First-principles data

Crystal & Symmetry & Case & Functional & Remark & Result \\
\hline
PdNi & - & (11-20) film, about 8 Å thick, with Pt for the outermost Pd & r2SCAN meta-GGA & - & net spin moment 0.63 Bohr magnetons per atom \\
Ca2LaTaO6(010) surface & C2/m, #12 & 11.7 Å thick layer & HSE06 hybrid DFT & - & EA 2.11 eV \\
Hg3ZnSe2Te2(11-20) surface & R3m, #160 & 11.0 Å thick layer & r2SCAN meta-GGA & - & EA 4.50 eV \\
MgSnBi2(110) surface & I-42d, #122 & 9.5 Å thick layer & DFT (PBEsol) & - & surface energy σ 0.38 J/m² \\
FrGaS2(100) surface & C2/c, #15 & 10.3 Å thick layer & HSE06 hybrid DFT & - & theoretical min. direct gap 3.364 eV \\
Mg2SnZnO4 & Pmm2, #25 & Au replacing Zn (AuZn), substituted fraction x = 1/4 & DD-RSH-CAM & doubtful: the moment doesn't fit the electron count, so bands are partly filled on this k-mesh & theoretical largest spacing between adjacent energy levels near the Fermi level 0.842 eV; theoretical energy of the lowest unoccupied state relative to the highest occupied state 0.000 eV; total magnetization of the cell 0.750 μB; largest atomic spin magnetic moment 0.094 μB \\
ordered Cd0.5Zn0.5Te & C2, #5 & In replacing Cd (InCd) (site 2 of 3), substituted fraction x = 1/9 & DFT (PBEsol) & doubtful & substitution energy E_sub 0.98 eV \\
purple gold (AuAl2) & - & Pb replacing Au (PbAu), substituted fraction x = 1/16 & MVS & doubtful & D(E) averaged from about 0.4 eV below to about 0.4 eV above EF 0.278 states/eV per atom \\
V2CoNi3 & C2 & - & MACE-MPA-0 (machine-learned potential) & - & Hill shear modulus 79.83 GPa; Young's modulus E in the Hill approximation 212.5 GPa; highest Gamma-point phonon wavenumber of the calculated cell 239.0 1/cm; ΔE_mix vs. Immm VNi2 and Immm VCo2 13.74 meV per atom; VRH Poisson's ratio 0.331; vL (polycrystal) 6.237 km/s \\
YSc4InN6 & Pm, #6 & Zr replacing Sc (ZrSc) (site 2 of 4), substituted fraction x = 1/16 & DFT (PBEsol) & - & substitution energy E_sub -0.10 eV \\
TaW3S8 & Imm2, #44 & As replacing S (AsS) (site 4 of 4), substituted fraction x = 1/16 & rev-vdW-DF2 & - & D(E) averaged from about 0.4 eV below to about 0.4 eV above EF 0.279 states/eV per atom \\
K3BiAs6Se12 & P-3, #147 & neutral Se vacancy (VSe) (4-fold site), 44 atoms/cell & DFT (PBEsol) & - & theoretical largest spacing between adjacent energy levels near the Fermi level 1.144 eV; theoretical energy of the lowest unoccupied state relative to the highest occupied state 1.144 eV \\